{"compound": "hafnium(IV) selenide", "system": "atomically thin sheet, fixed HfS2 cell", "method": "PBE", "theoretical band gap [eV]": 0.18}
{"compound": "Ga3N2As", "space_group": "I-4m2", "method": "LDA", "theoretical band gap [eV]": 0.00}
{"compound": "beta-trigermanium tetranitride", "method": "PBE0@PBE", "theoretical band gap [eV]": 4.05}
{"compound": "BaSrTiSnO6", "space_group": "Pmmm", "system": "at 7.5 GPa", "method": "PBE", "theoretical band gap [eV]": 2.82}
{"compound": "InTaCl8", "space_group": "P2", "system": "+1.5% biaxial strain in the (010) plane", "method": "LDA", "theoretical band gap [eV]": 2.40}
{"compound": "Cs2HfCl3I3", "space_group": "No. 160", "method": "GW (G0W0@PBE)", "theoretical band gap [eV]": 4.98}
{"compound": "WNbS2Se2", "space_group": "No. 156", "system": "+2.4% biaxial (0001) strain at constant perpendicular cell length", "method": "GFN1-xTB (tight binding)", "theoretical band gap [eV]": 0.00}
{"compound": "Ta3Nb2C5", "space_group": "R-3m", "system": "+1% biaxial strain in the (0001) plane, other dimensions held", "method": "PBEsol", "theoretical band gap [eV]": 0.00}
{"compound": "NaInSe2", "space_group": "No. 166", "system": "+2.4% strain along the [1-100] axis, no transverse cell relaxation", "method": "PBEsol", "theoretical band gap [eV]": 0.94}
{"compound": "titanium orthosilicate", "space_group": "No. 160", "method": "PBE+U", "theoretical band gap [eV]": 3.82}
{"compound": "WPCl", "space_group": "No. 187", "method": "vdW-DF-cx", "theoretical band gap [eV]": 0.00}
{"compound": "W2Ta3", "space_group": "No. 69", "system": "fixed W2Mo3 cell", "method": "r2SCAN", "theoretical band gap [eV]": 0.00}
{"compound": "Hg4SSeTe2", "space_group": "No. 156", "system": "uniaxial [0001] strain of +0.8%", "method": "r2SCAN", "theoretical band gap [eV]": 0.00}
{"compound": "Ba2HfZrO6", "space_group": "No. 123", "method": "HSE06", "theoretical band gap [eV]": 4.87}
{"compound": "4H-carborundum", "method": "LDA", "theoretical band gap [eV]": 2.17, "expt.": "band gap 3.3 eV (4H, indirect)"}
{"compound": "BaPbNb2O6", "space_group": "No. 99", "system": "+2% (001) biaxial strain", "method": "PBE", "theoretical band gap [eV]": 0.00}